Calculated properties

| Formula | Space group | System | Method | Remark | Result |
|---|---|---|---|---|---|
| clean (110) facet of W | - | reaction [C2H5S]* + Mo(CO)6 → [C2H5S]Mo(CO)5* + CO at a full inhibitor layer of ethanethiol (bound by EtSH → C2H5S* + ½ H2; 6.1 per nm²), 1.48 nm² cell | r2SCAN+rVV10 | not checked against measurements; from a constrained structure, not a true saddle | saddle-point energy relative to the isolated reactants 4.11 eV; reaction barrier from the adsorbed state 4.47 eV |
| solid Zr(thd)3(NO3) | - | molecular crystal, space group P-1, 2 formula units per primitive cell, hypothetical packing copied from the Hf analogue, an ordered model of a disordered crystal | r2SCAN+rVV10//rev-vdW-DF2 | the same calculation in rev-vdW-DF2 missed its lab check on differences between like compounds | E_sub (no ZPE or thermal corrections) 176.4 kJ/mol; enthalpy of sublimation at 298 K, estimated as the static sublimation energy minus 2RT 171.5 kJ/mol |
| low-cristobalite SiO2(101) with 4.9 single silanol groups per square nanometre | - | reaction O-BCl2* + NH3 → O-BCl(NH2)* + HCl (co-reactant's ligand exchange; following O-H* + BCl3 → O-BCl2* + HCl; the grafted B is bonded to one O of the surface), 1.63 nm² cell | RPBE//r2SCAN+rVV10 | not checked against measurements | E_ads of the unreacted molecule (negative = bound) -0.96 eV; reaction energy from separated reactants to separated products, best site found -0.37 eV |
| pseudomorphic Fe on Pt(111) | - | - | r2SCAN+rVV10 | this method missed its lab check on wetting; the slab's magnetism may be an artefact | wetting energy per atom for monolayer 1 (relative to unstrained bulk metal, negative if wetting is favorable) 0.02 eV; ΔE_f (ML 2) per atom vs. unstrained bulk metal 0.05 eV; ΔE_f (ML 3) per atom vs. unstrained bulk metal 0.14 eV; change in surface energy on adding the first monolayer, relative to the bulk metal 0.04 J m⁻²; −E_ads per atom for the first monolayer, relative to free atoms (positive = bound) 4.87 eV; subsurface burial energy of the first monolayer, per atom (negative if burial is favored) -0.95 eV |
| a-InGaZnO4 at a low density of 5.24 g/cm³ | - | O atom (of a hydroxyl; neighbours Zn at 2.11 Å (which has 4 O), In at 2.28 Å (6 O), In at 2.37 Å (6 O); H at 0.975 Å; 0.97 Å from the defect) at interstitial H (charge +1; as a hydroxyl; nearest metals Zn at 2.5 Å, Zn at 2.5 Å, In at 2.8 Å, In at 2.8 Å and Ga at 2.9 Å) | r2SCAN | not checked against measurements; a learned potential made the glass; includes a lasting rearrangement of the glass; without the cell's charged background, about 0.2 eV higher per unit of positive charge; with the core hole its sign may differ | O 1s binding energy shift without final-state effects, relative to the O average in the defect-free film 0.86 eV; change in the atom's initial-state O 1s binding energy on introducing the defect 0.85 eV |
| gas-phase dissociative ionization e⁻ + IrCp(C2H4) → Ir(C2H4) + Cp⁺ + 2 e⁻ | - | - | r2SCAN-D4//ωB97X-D3(BJ) | not checked against measurements | thermodynamic energy threshold E_thr at 0 K 12.02 eV |
| H-passivated 4H-SiC(0001) with one H per top-layer Si atom | - | band of the antisymmetric C-H stretch of CH3 bonded to Si (6 modes per cell) at the reacting site after the step Si-H* + SiMe3(NMe2) → Si-SiMe3* + HNMe2, 1.0 nm² cell | r2SCAN+rVV10 | the product may have lower forms | lowest harmonic frequency in the band 3094 cm^-1; upper end of the band's harmonic frequency range 3130 cm^-1 |
| W5Si3 | I4/mcm | jump of one host Si atom into a neighboring Si vacancy, 3.33 Å jump with fractional vector -0.16, -0.16, -0.5, from the 8h Si site to an equivalent one | r2SCAN + a wind-force scattering model | this method missed its lab check; its sign is often wrong in transition metals | electron-wind coefficient K = Z*_wind ρ for current along the jump (negative for a push along the electron flow) 45 μΩ-cm; electron-wind coefficient K = Z*_wind ρ for current along c (negative for a push along the electron flow) 36 μΩ-cm; electron-wind parameter K, effective wind charge number multiplied by resistivity, current in the basal plane perpendicular to c (negative sign: push along the electron flow) 58 μΩ-cm |
| the product complex of the gas-phase reaction Si(CH3)3(NHSi(CH3)3) + Si(OH)3(Si(OH)3) → Si(CH3)3(Si(OH)3) + Si(CH3)3(NHSi(OH)3) | - | singlet; second reactant: a molecular model of an oxygen vacancy, which is an Si-Si bond; surface modeled: silica | ωB97X-D3(BJ) | - | entropy change from the isolated reactants at 298 K and 1 bar -192.7 J/(mol K); overall charge on the first reactant's atoms by Hirshfeld (stockholder) partitioning -0.05 e |
| clean Au(111) single-crystal surface | - | ordered monolayer of the thiol C7H8S (R-SH → RS* + ½ H2, R = benzyl), 4.58 molecules per nm², 2 per cell | BEEF-vdW on rev-vdW-DF2 geometries | this kind of calculation missed its lab check; without the metal adatoms that real thiolates bind; such changes were mostly too negative; without the herringbone reconstruction | coating-induced work function change -1.24 eV |
| Ce-doped o-ZrO2 (Pca2₁) at 12.5% of the cation sites, with the dopants layered in successive adjacent cation planes perpendicular to b | - | stress-free, Zr28Ce4O64 cell, single domain, axis 1 the long one and 3 along the polarization as counted from fluorite | HSE06 | not checked against measurements | 33 component of the piezoelectric stress tensor e -1.57 C/m²; 31 component of the piezoelectric stress tensor e -1.81 C/m²; 32 component of the piezoelectric stress tensor e -1.63 C/m²; 15 component of the piezoelectric stress tensor e -0.27 C/m²; 24 component of the piezoelectric stress tensor e 0.66 C/m² |
| atomic H adsorbed on Ge(100)-(2×1), with one H on each dimer atom | - | coverage 0.78 per nm² | RPBE-D3//r2SCAN+rVV10 | not checked against measurements; at best metastable, as a reacted form is lower in r2SCAN+rVV10; a bond of the surface opens | adsorption energy (negative if bound) -1.38 eV; adsorption energy per half H2 molecule consumed, free H2 as reference 0.90 eV |
| clean (111) facet of Cu | - | (cyclopentadienyl)tris(dimethylamido)hafnium adsorbed on a full inhibitor layer of ethanol (bound by EtOH → C2H5O* + ½ H2; 4.7 per nm²), 1.48 nm² cell | r2SCAN+rVV10 | not checked against measurements | non-dissociative adsorption energy (negative if bound) -0.57 eV |
| gaseous IrH(MeCp)(NH2) | - | - | ωB97X-D3(BJ) | - | molecular dipole moment 2.39 D |
| a-Al2O3 (7.2 OH/nm²) | - | reaction O-H* + Mo(PhEt)2 → O-Mo(PhEt)(PhEt·H)* (Mo(PhEt)2 = bis(ethylbenzene)molybdenum) at a full inhibitor layer of butylphosphonic acid (bound by BuPO3H2 + OH* → PC4H10O3* + H2O; 5.4 per nm²), 1.11 nm² cell, gas at 10 Pa | transition-state theory on rev-vdW-DF2//r2SCAN+rVV10 | not checked against measurements; a surface atom is drawn up, over an unknown barrier; crowded by its periodic images; from a constrained structure, not a true saddle; one patch of a glass that a learned potential made; the final products' energy is unknown; the reference layer relaxed to a lower form; the slab has a lower form; with estimated vibrations | base-10 logarithm of the per-site net rate in s⁻¹ at 150 °C, assuming no competing reactions -191.4; base-10 logarithm of the per-site net rate in s⁻¹ at 250 °C, assuming no competing reactions -155.3; base-10 logarithm of the per-site net rate in s⁻¹ at 350 °C, assuming no competing reactions -130.7 |
| loss of one H atom from adsorbed CH2CCH2 to the Ir(211) surface, leaving CH2CCH* and H* | - | - | harmonic transition-state theory on optB88-vdW//rev-vdW-DF2 | the same calculation in rev-vdW-DF2 missed its lab check on barriers | log10 of the forward rate coefficient in s⁻¹ at 200 °C 6.4; log10 of the forward rate coefficient in s⁻¹ at 300 °C 7.5; log10 of the forward rate coefficient in s⁻¹ at 400 °C 8.3; log10 of the reverse rate constant in s⁻¹ at 300 °C, per site at unit coverages 3.8; log10 γ at 300 °C, γ = reaction probability per gas-surface collision 0.0 |
| reaction RhO(chd)* → Rh(chd)* + O* on Rh(211) | - | chd: 1,3-cyclohexadiene | optB88-vdW//rev-vdW-DF2 | the same calculation in rev-vdW-DF2 missed its lab check | forward barrier E_a,fwd, referenced to the adsorbed reactant 0.13 eV |
| m-HfO2 | - | C-Mg pair (C_O–Mg_Hf), charge +2, at a 3-fold site of O, C1 symmetry, local vibrational mode: the highest of 3, mainly a stretch of O-C | r2SCAN | its lab check passed, but had no case like this | ¹²C→¹³C isotope shift of the harmonic frequency for the defect's C atom -29.8 cm^-1; harmonic wavenumber shift Δν for ¹⁸O-for-¹⁶O substitution at one oxygen atom 1.31 Å from the defect's carbon -22.6 cm^-1 |
| initially bare diamond(100), with symmetric dimers (2×1), after adsorbing 15.8 F per nm² | - | 1.01 nm² cell | r2SCAN+rVV10 | r2SCAN+rVV10's magnetism here may be an artefact | pre-modification mean Bader charge of surface C that becomes bonded to 1 added F -0.04 e; average Bader charge on surface C atoms with 1 added F, after surface modification 0.65 e; ⟨d(C–C)⟩ of the intact back bonds before modification for surface C bonded to 1 of the added F atoms 1.469 Å; final mean length of surviving C–C back bonds at surface C coordinated by 1 added F 1.566 Å |
| gas-phase dissociative ionization e⁻ + 2-C4F6 → CF3CCCF2 + F⁺ + 2 e⁻ | - | parent molecule: hexafluoro-2-butyne | r2SCAN-D4//ωB97X-D3(BJ) | - | thermodynamic energy threshold E_thr at 0 K 22.15 eV |
| MgO | - | N substituting for O | r2SCAN with HSE06 band edges | the carriers may be the host's own; a charge may not be stable; the host's gap may be too narrow; this method missed its lab check | (2+/+) level relative to the valence band maximum 0.37 eV; (2+/+) level's depth below the conduction band minimum 6.17 eV |
| NH2* decomposition into NH* and H* on molybdenum (110) precovered with 12.5 NH nm⁻² | - | 1.12 nm² cell | harmonic transition-state theory on optB88-vdW//rev-vdW-DF2 | the same calculation in rev-vdW-DF2 missed its lab check on clean surfaces' barriers; the layer rearranges into a higher form than its reference, and a lower one may exist; the barrier may be too high, as the path starts above the reactants' lowest state | log10 of the reverse rate constant in s⁻¹ at 300 °C, per site at unit coverages 1.1 |
| monoclinic Ga2O3 | - | C-F pair (C_O–F_O), in its lowest form at each charge | HSE06 | not checked against measurements | relaxation volume (charge state +1, electron reservoir at the VBM) 7.6 Å³; charge-state +1 relaxation volume, Fermi level pinned to the conduction band edge 15.0 Å³; biaxial strain coefficient of the formation energy ((001) plane, tensile strain positive) in charge state +1, Fermi energy at the valence-band maximum -278 meV/%; strain derivative of the defect formation energy under uniaxial tension along [100], charge state +1, Fermi level at the VBM -89 meV/% |
| atomic O on the Al-terminated γ-TiAl(110) surface | - | indices of the four-atom cell, 1.5 O atoms/nm², most stable site | rev-vdW-DF2 | this method missed its lab check on pure metals | formation energy of adsorbed O from H2O(g) with H2(g) as by-product (negative means exothermic) -2.05 eV |
| C2H2/MoSi2(10-11) (hexagonal phase, Si termination) | - | - | rev-vdW-DF2 | this method missed its lab check | adsorption energy E_ads (negative = bound) -2.75 eV; ΔE_f [CH4(g)/H2(g) reference] 1.76 eV |
| gas-phase dissociation Zn(dmae)⁻ (rearranged) → Zn + dmae⁻ | - | dmae: 2-dimethylaminoethoxo | ωB97M-V//ωB97X-D3(BJ) | not checked against measurements | energy of dissociation at 0 K 1.14 eV |
| gaseous InMe3(NH3)⁺ | - | doublet, cation of: amminetrimethylindium | ωB97X-D3(BJ) | - | Hirshfeld charge on In 0.66 e; min. Hirshfeld charge per Me ligand -0.08 e; q_max (Hirshfeld, single CH3 ligand) 0.19 e; partial charge carried by the NH₃ ligand in the Hirshfeld scheme 0.30 e; Hirshfeld atomic spin population of indium 0.12; lowest integrated Hirshfeld spin density on a single CH3 ligand 0.04 |
| MoO2Cl_ads → MoOCl_ads + O_ads on silicon-terminated Mo5Si3(110) | - | - | r2SCAN+rVV10//rev-vdW-DF2 | the same calculation in rev-vdW-DF2 missed its lab check; the saddle has no imaginary mode on a rigid slab | forward barrier E_a,fwd, referenced to the adsorbed reactant 0.48 eV |
| O dangling bond backed by one Al near the amorphous Al2O3/monolayer MoS2 interface | - | 0.3 Å into the amorphous Al2O3 from interface 2 | HSE06+D3(BJ) | one site in one model; a nearby site is lower; a lower state of another sort isn't counted; includes a wider rearrangement of the stack; not converged with the cell's size; this method missed its lab check; includes rebonding | configuration-coordinate difference ΔQ between the +1 and -1 charge states 30.0 amu^½ Å |
| AgMgLa | #189 | r2SCAN structure | LAK + Boltzmann transport with a constant mean free path | the same calculation in r2SCAN missed its lab check | ordinary low-field Hall coefficient R_H for B ∥ a at 295 K (negative for electrons) 0.068 ×10⁻¹⁰ m³/C; weak-field ordinary Hall constant at 295 K for a c-axis field (positive if hole-like) 5.38 ×10⁻¹⁰ m³/C; directional mean of the ordinary Hall coefficient for ω_cτ ≪ 1 at 295 K (R_H < 0 for electrons) 1.84 ×10⁻¹⁰ m³/C |
| a-InGaZnO (In:Ga:Zn = 3:1:2) | - | O atom (neighbours Zn at 1.95 Å (which has 4 O), In at 2.04 Å (5 O), In at 2.08 Å (5 O); 3.53 Å from the defect) at an O vacancy holding one H (charge -1; as H on metal; the missing O was bonded to 1 In, 1 Ga and 2 Zn; nearest metals Zn at 1.9 Å, Ga at 1.9 Å, Zn at 2.4 Å, In at 3.2 Å and Ga at 3.4 Å) | HSE06 ΔSCF on r2SCAN geometries | not checked against measurements; a learned potential made the glass; it may ionize in a larger cell; metals trap two of the electrons, and in HSE06 such forms are almost never as stable as charge +1; without the cell's charged background, about 0.2 eV higher per unit of positive charge | O 1s chemical shift in binding energy, referenced to the average of all O sites in the defect-free film -0.54 eV |
| a shorted capacitor of tetragonal (P4mm) PbTiO3 (001) between RuO2-ended SrRuO3(001) electrodes | - | 17 cation planes thick, ending in PbO, at -1% biaxial strain, cubic perovskite SrRuO3 strained to fit the film, abrupt single-domain model, planes counted from the interface that the polarization points away from | r2SCAN+rVV10 | not checked against measurements | LDOS at E_F (cation plane 1) 0.066 per eV per cation; LDOS at E_F (cation plane 2) 0.013 per eV per cation; LDOS at E_F (cation plane 3) 0.0014 per eV per cation; LDOS at E_F (cation plane 4) 0.00035 per eV per cation; LDOS at E_F (cation plane 5) 2.2e-05 per eV per cation; LDOS at E_F (cation plane 6) 1.1e-05 per eV per cation |